Simulation summary

Calculations on HfSi5C6 [P3m1] with PBE yield a volume per atom of 11.4 Å³/atom.